Simulation summary

rev-vdW-DF2 run on TaAgCl6 (R-3, no. 148), at 0.5 GPa finished: calculated Eg^dir = 1.849 eV
GW (G0W0@HSE06) run on PbBa4O5 (I4, no. 79), +3% biaxial strain in the (001) plane, other dimensions held finished: calculated Eg^dir = 4.189 eV
HSE06+D3(BJ) run on LiSO3F (C2/m), +0.75% biaxial strain in the (001) plane finished: calculated Eg^dir = 8.168 eV, strain energy Es = 0.240 meV atom⁻¹, average in-plane stress (tensile positive) = 0.415 GPa
HISS run on InSnS3 (P-31m) finished: calculated Eg^dir = 2.257 eV